First-principles data

When Li4NbSe2Cl3 (R3m) is calculated with HSE06 with spin-orbit coupling, the calculated VBM–CBM gap is 1.73 eV.
When ZnNdRbO3 (C2/m, #12) is calculated with r²SCAN, the average volume per atom is 18.0 Å3/atom.